Simulation summary

NbAl3 [I4/mmm], D022 structure, in uniaxial strain normal to (110), lateral lattice held by r²SCAN -> in-plane normal stress along [001] at maximum stress (tension positive) 7.48 GPa, normal stress σ acting in the plane at 90° to [001], at the highest point of the stress-strain curve (σ > 0 in tension) 5.18 GPa, smallest niobium–aluminum separation at maximum stress between atoms that were neighbours at zero strain 2.71 angstrom, d$_{max}$(Nb–Al) at peak stress over pairs that are neighbors at zero strain 3.28 angstrom, shortest interatomic distance d(Al–Al) at the highest stress for pairs that were neighbours before straining 2.71 angstrom, longest Al–Al bond length at peak stress (bonds as defined in the unstrained crystal) 3.28 angstrom